Relaxed structures from a DFT study of interstitial Ar at the perfect screw dislocation in Si (Fd-3m)

They can include metastable forms and reference structures, such as a clean host or a free molecule. Learned potentials proposed many of the starting structures, and made any amorphous part.

The defect in the dipole's cell (ArSi576), relaxed in r2SCAN:
577
Lattice="20.3435 -18.8596 1.9249 19.8426 18.8596 -1.9245 0 0 15.3992" pbc="T T T"
Si 28.89 9.819 -0.951
Si 13.288 8.958 -0.688
Si 26.651 9.089 -0.723
Si 13.281 6.605 -0.625
Si 15.506 9.768 -0.551
Si 24.411 13.014 -0.573
Si 17.764 5.875 -0.461
Si 24.437 5.923 -0.529
Si 19.974 9.039 -0.492
Si 22.195 9.846 -0.534
Si 15.508 12.126 -0.517
Si 22.19 12.204 -0.483
Si 19.982 6.682 -0.45
Si 17.725 12.932 -0.442
Si 17.79 3.521 -0.322
Si 17.706 15.287 -0.311
Si 19.916 16.105 -0.29
Si 13.567 -0.454 0.046
Si 15.731 0.362 -0.032
Si 39.07 0.387 0.009
Si 19.857 18.457 -0.045
Si 5.598 0.444 0.08
Si 24.648 -3.498 0.393
Si 13.502 -2.812 0.358
Si 28.852 0.547 0.445
Si 5.487 2.788 0.357
Si 34.538 3.47 0.396
Si 26.869 -2.68 0.544
Si 32.324 2.644 0.526
Si 11.318 -3.701 0.643
Si 7.718 3.51 0.607
Si 11.306 -6.02 0.719
Si 7.71 5.885 0.702
Si 29.147 -6.67 0.838
Si 30.013 6.681 0.856
Si 30.021 9.038 0.927
Si 9.054 -6.682 1.046
Si 9.926 6.651 1.049
Si 9.927 9.014 0.97
Si 31.37 -5.926 1.197
Si 27.753 6.048 1.197
Si 12.166 9.746 1.196
Si 25.54 9.864 1.247
Si 31.367 -3.56 1.3
Si 12.202 2.677 1.348
Si 27.73 3.739 1.337
Si 14.411 5.839 1.345
Si 25.542 12.225 1.305
Si 6.764 -2.662 1.379
Si 16.633 6.643 1.439
Si 23.321 6.71 1.405
Si 16.629 8.999 1.39
Si 23.317 9.068 1.375
Si 18.848 9.805 1.433
Si 14.386 12.904 1.398
Si 4.545 -3.483 1.5
Si 33.594 -2.812 1.538
Si 25.557 2.802 1.543
Si 14.424 3.483 1.49
Si 21.102 5.905 1.483
Si 18.842 12.16 1.476
Si 21.058 12.969 1.466
Si 10.283 -0.549 1.6
Si 18.912 2.735 1.637
Si 21.124 3.549 1.615
Si 21.032 15.322 1.605
Si 33.522 -0.467 1.836
Si 25.5 0.438 1.848
Si 23.333 -0.379 1.918
Si 2.202 0.419 1.906
Si 12.401 0.353 1.88
Si 18.973 0.385 1.904
Si 35.732 0.358 1.922
Si 16.771 -0.433 1.954
Si 6.677 -0.337 2.026
Si 19.16 -16.121 2.18
Si 21.37 -15.303 2.201
Si 21.277 -3.539 2.206
Si 16.829 -2.786 2.183
Si 21.348 -12.949 2.332
Si 19.088 -6.7 2.337
Si 21.306 -5.893 2.346
Si 14.617 -3.589 2.289
Si 23.487 -2.722 2.253
Si 35.668 2.703 2.27
Si 4.362 3.577 2.283
Si 16.882 -12.219 2.373
Si 23.566 -12.145 2.407
Si 16.876 -9.861 2.424
Si 23.566 -9.788 2.439
Si 19.097 -9.056 2.38
Si 14.631 -5.944 2.419
Si 14.66 -13.025 2.465
Si 25.791 -6.625 2.511
Si 10.153 -2.772 2.51
Si 12.414 -9.087 2.625
Si 25.786 -8.981 2.576
Si 12.416 -6.74 2.631
Si 28.042 -3.494 2.582
Si 31.155 3.481 2.567
Si 28.03 -5.862 2.702
Si 8.812 2.869 2.654
Si 31.15 5.848 2.701
Si 8.711 0.563 2.93
Si 28.791 0.562 2.893
Si 28.89 9.837 2.907
Si 7.934 -5.863 3.038
Si 11.059 5.847 3.042
Si 32.518 -6.767 3.116
Si 28.908 2.876 3.133
Si 7.946 -3.494 3.155
Si 30.253 -2.778 3.227
Si 11.06 3.481 3.181
Si 13.286 6.625 3.231
Si 26.646 6.751 3.173
Si 13.284 8.983 3.167
Si 26.653 9.1 3.156
Si 24.431 5.941 3.332
Si 15.508 9.774 3.3
Si 22.19 9.841 3.314
Si 15.505 12.13 3.332
Si 24.407 13.006 3.268
Si 17.755 5.868 3.387
Si 19.974 6.678 3.397
Si 19.97 9.034 3.356
Si 22.187 12.198 3.365
Si 17.722 12.937 3.409
Si 34.721 -3.599 3.453
Si 3.397 -2.715 3.483
Si 15.56 2.696 3.472
Si 17.776 3.512 3.523
Si 24.442 3.586 3.46
Si 17.702 15.293 3.542
Si 36.932 -2.789 3.555
Si 22.235 2.771 3.565
Si 19.912 16.108 3.565
Si 26.745 -0.344 3.729
Si 3.246 -0.375 3.82
Si 36.896 -0.435 3.793
Si 15.595 0.354 3.826
Si 22.277 0.419 3.825
Si 39.097 0.385 3.839
Si 19.847 18.458 3.831
Si 13.372 -0.46 3.928
Si 20.09 -0.403 3.853
Si 5.409 0.439 3.898
Si 32.511 0.357 3.859
Si 22.496 -16.091 4.1
Si 18.039 -15.344 4.141
Si 17.948 -3.571 4.123
Si 20.158 -2.755 4.101
Si 24.633 -3.488 4.24
Si 13.487 -2.804 4.207
Si 30.4 -0.561 4.153
Si 5.473 2.797 4.209
Si 18.009 -12.987 4.277
Si 24.688 -12.929 4.334
Si 20.228 -12.178 4.267
Si 20.221 -9.822 4.307
Si 22.443 -9.017 4.349
Si 15.754 -6.728 4.331
Si 22.437 -6.658 4.297
Si 17.972 -5.926 4.255
Si 34.526 3.487 4.254
Si 13.538 -12.243 4.437
Si 15.756 -9.085 4.364
Si 24.66 -5.85 4.392
Si 26.854 -2.671 4.361
Si 32.306 2.681 4.395
Si 26.91 -12.149 4.505
Si 13.538 -9.889 4.502
Si 26.911 -9.794 4.517
Si 11.256 -3.525 4.457
Si 7.658 3.686 4.493
Si 11.265 -5.899 4.556
Si 7.67 6.005 4.568
Si 29.151 -6.689 4.69
Si 30.015 6.656 4.692
Si 29.142 -9.047 4.764
Si 9.932 9.02 4.82
Si 30.017 9.019 4.768
Si 9.049 -6.661 4.905
Si 9.923 6.663 4.894
Si 31.405 -6.031 5.019
Si 27.793 5.907 5.04
Si 31.417 -3.711 5.093
Si 27.798 3.537 5.144
Si 12.165 9.762 5.065
Si 25.524 9.889 5.099
Si 6.773 -2.693 5.2
Si 12.212 2.648 5.227
Si 14.41 5.827 5.195
Si 16.629 8.996 5.24
Si 23.308 9.074 5.228
Si 25.527 12.239 5.161
Si 4.551 -3.498 5.339
Si 14.432 3.466 5.346
Si 21.091 5.91 5.333
Si 16.631 6.638 5.29
Si 23.307 6.718 5.259
Si 18.85 9.804 5.282
Si 18.846 12.161 5.323
Si 14.388 12.907 5.252
Si 21.065 12.972 5.314
Si 33.602 -2.816 5.38
Si 25.57 2.792 5.381
Si 8.691 0.534 5.451
Si 18.898 2.737 5.482
Si 21.107 3.555 5.462
Si 21.043 15.329 5.452
Si 25.657 0.443 5.648
Si 33.672 -0.456 5.692
Si 6.573 -0.369 5.732
Si 18.951 0.384 5.72
Si 16.765 -0.437 5.752
Si 23.438 -0.372 5.756
Si 2.206 0.418 5.806
Si 35.838 0.359 5.769
Si 12.296 0.323 5.875
Si 19.172 -16.124 6.027
Si 21.381 -15.312 6.048
Si 16.819 -2.787 6.023
Si 14.61 -3.596 6.133
Si 21.284 -3.531 6.059
Si 23.499 -2.715 6.109
Si 35.68 2.7 6.109
Si 4.36 3.576 6.14
Si 21.354 -12.956 6.18
Si 16.884 -12.212 6.226
Si 19.099 -9.051 6.232
Si 19.091 -6.695 6.19
Si 21.311 -5.887 6.198
Si 14.662 -13.015 6.326
Si 23.573 -12.153 6.257
Si 16.877 -9.855 6.276
Si 23.566 -9.797 6.288
Si 14.629 -5.95 6.26
Si 12.406 -9.09 6.446
Si 25.792 -9.016 6.42
Si 12.406 -6.733 6.432
Si 25.786 -6.654 6.355
Si 28.01 -3.51 6.401
Si 8.822 2.756 6.36
Si 31.126 3.484 6.436
Si 28.013 -5.875 6.542
Si 10.163 -2.881 6.504
Si 30.377 -0.595 6.644
Si 31.135 5.853 6.556
Si 28.888 9.818 6.747
Si 10.264 -0.576 6.781
Si 7.916 -5.857 6.898
Si 30.259 -2.9 6.932
Si 11.042 5.845 6.886
Si 32.514 -6.748 6.998
Si 7.916 -3.493 7.035
Si 11.029 3.478 7.005
Si 26.645 6.737 6.966
Si 13.287 8.959 7.011
Si 26.651 9.085 6.972
Si 28.91 2.777 7.063
Si 13.281 6.605 7.075
Si 15.506 9.769 7.149
Si 24.408 13.02 7.13
Si 17.762 5.875 7.241
Si 24.431 5.934 7.168
Si 19.972 9.04 7.21
Si 22.192 9.848 7.169
Si 15.507 12.126 7.181
Si 22.188 12.206 7.219
Si 34.719 -3.598 7.301
Si 3.416 -2.715 7.326
Si 15.578 2.704 7.333
Si 24.437 3.58 7.295
Si 19.979 6.684 7.252
Si 17.725 12.931 7.257
Si 36.928 -2.787 7.411
Si 22.226 2.77 7.4
Si 17.787 3.522 7.38
Si 17.706 15.286 7.387
Si 19.916 16.105 7.41
Si 32.401 0.319 7.563
Si 22.25 0.415 7.621
Si 13.565 -0.454 7.746
Si 3.377 -0.372 7.68
Si 20.053 -0.405 7.674
Si 26.656 -0.379 7.66
Si 36.892 -0.436 7.676
Si 15.728 0.362 7.668
Si 39.076 0.387 7.705
Si 19.859 18.457 7.654
Si 5.6 0.444 7.78
Si 20.145 -2.755 7.944
Si 28.778 0.54 7.904
Si 22.492 -16.089 7.962
Si 18.045 -15.339 7.985
Si 17.936 -3.568 7.969
Si 18.014 -12.985 8.124
Si 20.231 -12.179 8.112
Si 22.437 -6.663 8.146
Si 17.962 -5.923 8.104
Si 24.642 -3.504 8.09
Si 13.501 -2.812 8.058
Si 5.488 2.788 8.058
Si 34.525 3.467 8.089
Si 24.69 -12.928 8.194
Si 20.223 -9.824 8.155
Si 15.75 -9.083 8.215
Si 22.444 -9.019 8.197
Si 15.744 -6.727 8.182
Si 24.66 -5.863 8.239
Si 26.865 -2.698 8.229
Si 32.306 2.645 8.212
Si 13.524 -12.231 8.289
Si 13.522 -9.866 8.35
Si 11.317 -3.702 8.343
Si 7.719 3.511 8.307
Si 26.905 -12.129 8.404
Si 26.908 -9.779 8.395
Si 11.306 -6.021 8.418
Si 7.711 5.885 8.402
Si 29.149 -6.682 8.533
Si 30.012 6.67 8.549
Si 29.146 -9.043 8.615
Si 30.019 9.03 8.623
Si 9.054 -6.683 8.745
Si 9.926 6.652 8.75
Si 9.927 9.015 8.671
Si 31.372 -5.933 8.874
Si 27.746 3.684 8.937
Si 27.759 6.006 8.871
Si 12.165 9.753 8.893
Si 25.54 9.863 8.941
Si 31.377 -3.571 8.954
Si 12.202 2.678 9.05
Si 14.41 5.842 9.047
Si 25.542 12.225 9.002
Si 6.763 -2.66 9.08
Si 16.632 6.644 9.141
Si 23.321 6.71 9.108
Si 16.627 9 9.091
Si 23.317 9.068 9.076
Si 18.847 9.806 9.135
Si 14.385 12.907 9.094
Si 4.544 -3.479 9.203
Si 33.595 -2.81 9.226
Si 25.555 2.799 9.218
Si 14.423 3.485 9.193
Si 21.102 5.904 9.183
Si 18.84 12.161 9.178
Si 21.057 12.969 9.168
Si 10.283 -0.549 9.302
Si 18.912 2.735 9.338
Si 21.124 3.548 9.318
Si 21.03 15.323 9.307
Si 33.507 -0.461 9.493
Si 25.446 0.434 9.454
Si 23.294 -0.388 9.593
Si 2.203 0.419 9.606
Si 12.402 0.354 9.581
Si 18.973 0.384 9.598
Si 35.724 0.357 9.599
Si 16.77 -0.434 9.651
Si 6.678 -0.336 9.728
Si 19.161 -16.121 9.881
Si 21.371 -15.304 9.902
Si 21.27 -3.543 9.902
Si 16.827 -2.786 9.883
Si 23.478 -2.726 9.946
Si 21.348 -12.95 10.032
Si 19.085 -6.703 10.036
Si 21.303 -5.897 10.045
Si 14.616 -3.591 9.988
Si 35.655 2.7 9.965
Si 4.363 3.578 9.984
Si 16.879 -12.222 10.073
Si 23.566 -12.147 10.107
Si 16.873 -9.864 10.123
Si 23.565 -9.79 10.138
Si 19.094 -9.059 10.079
Si 14.63 -5.946 10.119
Si 14.656 -13.028 10.165
Si 25.79 -6.63 10.211
Si 10.153 -2.772 10.21
Si 12.412 -9.092 10.323
Si 25.784 -8.984 10.275
Si 12.415 -6.743 10.33
Si 28.049 -3.512 10.268
Si 31.14 3.473 10.25
Si 28.031 -5.875 10.395
Si 28.813 0.492 10.352
Si 8.813 2.87 10.354
Si 31.146 5.841 10.398
Si 8.711 0.564 10.631
Si 28.892 9.832 10.603
Si 7.934 -5.863 10.737
Si 11.059 5.849 10.743
Si 32.515 -6.758 10.81
Si 28.894 2.84 10.76
Si 26.652 6.738 10.846
Si 26.657 9.09 10.841
Si 7.946 -3.495 10.855
Si 30.279 -2.844 10.892
Si 11.06 3.483 10.882
Si 13.285 6.631 10.931
Si 13.28 8.992 10.868
Si 24.439 5.929 11.027
Si 15.506 9.778 11
Si 22.192 9.839 11.016
Si 15.5 12.134 11.032
Si 24.408 13.004 10.967
Si 34.718 -3.596 11.147
Si 17.757 5.867 11.088
Si 19.977 6.676 11.099
Si 19.971 9.032 11.057
Si 22.188 12.197 11.065
Si 17.719 12.939 11.109
Si 3.395 -2.714 11.185
Si 15.563 2.696 11.173
Si 17.779 3.511 11.225
Si 24.465 3.573 11.16
Si 17.697 15.296 11.242
Si 36.93 -2.788 11.251
Si 26.668 -0.401 11.281
Si 22.249 2.769 11.262
Si 19.907 16.109 11.265
Si 3.244 -0.374 11.522
Si 20.087 -0.404 11.549
Si 36.888 -0.434 11.479
Si 15.601 0.354 11.527
Si 22.273 0.417 11.518
Si 32.538 0.354 11.533
Si 39.091 0.385 11.533
Si 19.838 18.459 11.529
Si 13.376 -0.46 11.629
Si 5.408 0.439 11.599
Si 30.469 -0.643 11.72
Si 22.497 -16.091 11.8
Si 18.03 -15.346 11.839
Si 17.948 -3.572 11.823
Si 20.158 -2.756 11.8
Si 24.625 -3.493 11.934
Si 13.488 -2.804 11.907
Si 5.473 2.798 11.909
Si 18.005 -12.99 11.977
Si 24.688 -12.929 12.034
Si 20.226 -12.181 11.966
Si 20.218 -9.824 12.007
Si 22.441 -9.02 12.048
Si 15.753 -6.729 12.031
Si 22.434 -6.662 11.995
Si 17.971 -5.927 11.955
Si 26.848 -2.686 12.035
Si 34.51 3.481 11.954
Si 13.534 -12.246 12.136
Si 15.755 -9.086 12.064
Si 24.656 -5.854 12.091
Si 32.283 2.675 12.089
Si 26.911 -12.148 12.205
Si 13.537 -9.892 12.201
Si 26.911 -9.793 12.217
Si 11.257 -3.526 12.157
Si 7.658 3.687 12.193
Si 11.266 -5.9 12.254
Si 7.67 6.006 12.268
Si 29.151 -6.685 12.392
Si 30.022 6.663 12.391
Si 29.141 -9.043 12.466
Si 9.931 9.025 12.522
Si 30.023 9.023 12.467
Si 9.05 -6.665 12.603
Si 9.923 6.667 12.595
Si 31.408 -6.036 12.723
Si 27.791 5.946 12.731
Si 31.422 -3.719 12.802
Si 12.163 9.768 12.771
Si 25.529 9.878 12.791
Si 6.773 -2.694 12.899
Si 12.213 2.648 12.926
Si 27.826 3.602 12.871
Si 14.41 5.829 12.893
Si 16.628 8.997 12.939
Si 23.313 9.066 12.926
Si 25.53 12.231 12.856
Si 4.551 -3.499 13.039
Si 14.433 3.467 13.045
Si 21.099 5.905 13.032
Si 16.632 6.639 12.99
Si 23.317 6.708 12.957
Si 18.85 9.804 12.981
Si 18.845 12.162 13.022
Si 14.386 12.909 12.955
Si 21.064 12.972 13.013
Si 33.605 -2.818 13.08
Ar 28.429 0.826 13.095
Si 25.597 2.775 13.082
Si 8.69 0.534 13.151
Si 18.908 2.735 13.183
Si 21.12 3.55 13.163
Si 21.042 15.329 13.151
Si 25.611 0.397 13.321
Si 33.682 -0.458 13.383
Si 6.572 -0.37 13.432
Si 18.963 0.384 13.426
Si 16.774 -0.436 13.454
Si 23.404 -0.383 13.464
Si 2.199 0.418 13.505
Si 35.845 0.359 13.463
Si 12.298 0.323 13.575
Si 19.167 -16.124 13.724
Si 21.378 -15.312 13.747
Si 16.823 -2.786 13.723
Si 14.613 -3.594 13.833
Si 21.283 -3.537 13.759
Si 23.497 -2.723 13.81
Si 35.676 2.699 13.806
Si 4.359 3.577 13.839
Si 21.354 -12.956 13.88
Si 16.879 -12.215 13.926
Si 19.096 -9.054 13.932
Si 19.089 -6.698 13.89
Si 21.308 -5.892 13.898
Si 14.657 -13.019 14.026
Si 23.573 -12.152 13.956
Si 16.875 -9.858 13.975
Si 23.566 -9.796 13.987
Si 14.632 -5.948 13.959
Si 12.41 -9.085 14.145
Si 25.793 -9.012 14.119
Si 12.409 -6.729 14.132
Si 25.788 -6.649 14.055
Si 28.008 -3.489 14.107
Si 8.821 2.756 14.06
Si 28.013 -5.859 14.241
Si 10.163 -2.883 14.203
Si 31.139 3.498 14.162
Si 31.136 5.865 14.262
Si 10.265 -0.577 14.479
Si 30.475 -0.637 14.476
Si 7.917 -5.86 14.595
Si 11.042 5.844 14.585
Si 32.51 -6.739 14.711
Si 7.916 -3.495 14.733
Si 30.271 -2.927 14.661
Si 11.029 3.477 14.703
Si 26.645 6.744 14.673
Si 28.937 2.879 14.914
Si 34.716 -3.597 15.007
Si 3.415 -2.716 15.025
Si 15.58 2.703 15.031
Si 24.457 3.565 14.995
Si 36.925 -2.786 15.114
Si 22.24 2.768 15.105
Si 32.47 0.317 15.295
Si 22.265 0.416 15.346
Si 3.374 -0.373 15.378
Si 20.065 -0.404 15.387
Si 26.689 -0.35 15.428
Si 36.884 -0.436 15.381
Si 20.151 -2.755 15.647
Si 22.49 -16.089 15.661
Si 18.042 -15.339 15.683
Si 17.94 -3.566 15.67
Si 18.013 -12.985 15.823
Si 20.231 -12.178 15.812
Si 22.439 -6.661 15.846
Si 17.965 -5.921 15.804
Si 24.69 -12.927 15.893
Si 20.223 -9.823 15.854
Si 15.753 -9.08 15.915
Si 22.444 -9.018 15.896
Si 15.746 -6.724 15.882
Si 24.662 -5.857 15.938
Si 13.527 -12.224 15.99
Si 26.905 -12.127 16.103
Si 13.525 -9.861 16.05
Si 26.909 -9.776 16.095
Si 29.145 -9.034 16.316
